Calculated properties

Na₂AcLaSe₄ in P2/m, fixed Na₂AcYSe₄ cell / r²SCAN / computed bandgap energy: 2.48 eV
CoRhPt₄Al₆ in I4/mmm / GGA-PBEsol / enthalpy of formation: -0.90 eV atom⁻¹
BaCa₂O₃ in Immm, fixed BaSr₂O₃ cell / Hartree-Fock+SOC (remark: without LO-TO splitting) / ω_max(Γ): 361 1/cm
CaZn₂PBr₃ in Pm / GW (G0W0 from r²SCAN) / computed Eg^dir: 3.381 eV
K₄Na₂Li₂TeSe₃ in Fmm2 / r²SCAN / highest Γ-point phonon frequency of the simulation cell: 308.6 1/cm / formation energy referenced to the P4̄m2 phases of K₂NaLiTe₂ and K₂NaLiSe₂: 9.654 meV atom⁻¹
AlGeP in P3m1 / GGA-PBEsol / lowest optical-branch frequency at the BZ center (negative for an imaginary mode): 68.20 1/cm
In3BP3Sb in Amm2 / GGA-PBEsol / enthalpy of formation: -0.01 eV atom⁻¹
NbNiGe in P63mc / LDA / electronic DOS in a window of about ±0.2 eV centered on the Fermi energy: 0.625 states/eV per atom
Cs₂MgI₃Cl in Immm / PET-MAD-S 1.6 (machine-learned potential) / arithmetic mean of the Voigt and Reuss shear moduli: 8.91 GPa / polycrystalline Young's modulus (Hill): 22.36 GPa / Voigt-Reuss-Hill Poisson ratio ν_VRH: 0.255 / polycrystalline longitudinal sound velocity: 2.598 km s⁻¹ / transverse elastic wave velocity in the polycrystal: 1.490 km s⁻¹ / elastic Debye temperature θD: 142.0 K
In₄P₃Te in Pm3̄m / GGA-PBEsol / V/N: 22.5 A^3/atom
V4CuGa in Cmmm / GGA-PBEsol / electronic DOS in a window of about ±0.2 eV centered on the Fermi energy: 1.372 states/eV per atom / ħω_p (directional average): 3.487 eV / direction-averaged ρλ: 9.530 10⁻¹⁶ Ω m²
ordered BeS₀.₅Se₀.₅ in I4̄2d, at p = 12 GPa / HISS / computed Eg^dir: 3.881 eV
NbAsS in Immm / optB88-vdW / V/N: 18.2 A^3/atom
Ag₂AlBTe₂Se₂ in C2 / LDA (remark: doubtful: it includes the strain energy of another functional's geometry) / formation energy referenced to the I4̄ phases of Ag₂AlBSe₄ and Ag₂AlBTe₄: 14.93 meV atom⁻¹
spinel MgV₂O₄ in Fd3̄m, under biaxial strain of +1% in the (001) plane / r²SCAN-L (remark: not the ground state) / total magnetic moment per atom: 0.57 μB per atom
K₂LaBiS₄ in P2/m / r²SCAN (remark: doubtful) / directional harmonic mean hole mass ⟨1/mh*⟩⁻¹: 0.859 mₑ
NaCdPO₄ in I4̄ / MACE-MPA-0 (machine-learned potential) / enthalpy of formation: -2.15 eV atom⁻¹
Ti₁₀CdIn in C2/m / r²SCAN / lowest optical-branch frequency at the BZ center (negative for an imaginary mode): 71.07 1/cm
ZnSnPAs in I2₁2₁2₁ / PET-MAD-S 1.6+D3(BJ) (machine-learned potential) / bulk modulus: 64 GPa
AgAuCuSbSe₄ in P222, fixed AgAuCuSbTe₄ cell / GGA-PBEsol / electronic DOS in a window of about ±0.2 eV centered on the Fermi energy: 0.928 states/eV per atom
Au in R-3m / HSE (remark: doubtful) / avg. Fermi velocity vF: 15.48 10⁵ m/s
NiF₃ in R3̄c, fixed PdF₃ cell / GGA-PBEsol / computed bandgap energy: 0.00 eV
Bi2AlO4F in C2/m / r²SCAN / directional harmonic mean hole mass ⟨1/mh*⟩⁻¹: 0.999 mₑ
LuO₃ in Cmcm, under biaxial strain of -2% in the (001) plane / optB88-vdW / computed bandgap energy: 0.00 eV
CdZn₄S₃Te₂ in R3m, under biaxial strain of -1.5% in the (112̄0) plane / GGA-PBEsol / V/N: 23.3 A^3/atom
Al₃PBi₂ in P3m1 / GGA-PBEsol / enthalpy of formation: -0.01 eV atom⁻¹
Ta₂WO₈ in Cm / HSE / computed Eg^dir: 3.613 eV
Hf₂PtPd in Amm2 / r²SCAN+SOC / enthalpy of formation: -0.96 eV atom⁻¹
CdTlPSe in R3m / r²SCAN / calculated density: 6.258 g/cm^3 / avg. NN distance rNN: 2.597 Å / cell length a: 4.299 Å / unit-cell parameter c: 21.22 Å / ⟨dNN⟩ (Tl site, 4-fold coordination): 2.640 Å
LiTiRhPb in F4̄3m / LDA / electron band mass: 0.98 mₑ
Ta₂WNi in P4/mmm / HSEsol / electronic DOS in a window of about ±0.2 eV centered on the Fermi energy: 0.594 states/eV per atom / avg. Fermi velocity vF: 4.056 10⁵ m/s
GeC in R3̄m, under biaxial strain of -0.5% in the (0001) plane / SCAN+rVV10 / computed Eg^dir: 2.041 eV